HfVAl6 intermetallic (P4/mmm, tetragonal); PET-MAD-S 1.6 (machine-learned potential) (remark: without LO-TO splitting); highest zone-center phonon frequency: 359 cm⁻¹
InGaF6 (R-3); PET-MAD-S 1.6 (machine-learned potential) (remark: without LO-TO splitting); highest zone-center phonon frequency: 618 cm⁻¹
NaLiZrSe3 (sodium lithium zirconium selenide) (C2/m, monoclinic), under biaxial strain of -1.6% in the (001) plane; DFT-r2SCAN (remark: without LO-TO splitting); highest zone-center phonon frequency: 286 cm⁻¹
ZrSnO4 (zirconium tin oxide) (I4_1/amd, tetragonal); DFT-HSE06 (remark: without LO-TO splitting); highest zone-center phonon frequency: 867 cm⁻¹
La6Cu3Ni intermetallic (Amm2, orthorhombic); DFT-r2SCAN (remark: without LO-TO splitting); highest zone-center phonon frequency: 120 cm⁻¹
Li4HfS4 (lithium hafnium sulfide) (I-42m, tetragonal); DFT-r2SCAN (remark: without LO-TO splitting); highest zone-center phonon frequency: 449 cm⁻¹
La2Pd2PSbO2 (P4mm, tetragonal); SevenNet-0 (machine-learned potential) (remark: doubtful: it relaxed to a cell whose proportions differ from the given one's by over 8%; without LO-TO splitting); highest zone-center phonon frequency: 413 cm⁻¹
Ta8Ni3C (tantalum nickel carbide) (P422, tetragonal), constrained to the Ta8Si3C lattice; DFT-PBEsol (remark: without LO-TO splitting); highest zone-center phonon frequency: 342 cm⁻¹
PdPtH6 (palladium platinum hydride) (R-3, rhombohedral), under biaxial strain of +0.8% in the (10-10) plane; DFT-HSE06 (remark: without LO-TO splitting); highest zone-center phonon frequency: 2119 cm⁻¹
WZn2Ga intermetallic (P4/mmm, tetragonal); vdW-DF2 (remark: without LO-TO splitting); highest zone-center phonon frequency: 192 cm⁻¹
Nb2WMo (Pmmm); DFT-PBEsol (remark: without LO-TO splitting); highest zone-center phonon frequency: 279 cm⁻¹
SnZn4Se5 (tin zinc selenide) (Imm2, orthorhombic), under biaxial strain of -0.5% in the (001) plane; DFT-r2SCAN (remark: without LO-TO splitting); highest zone-center phonon frequency: 224 cm⁻¹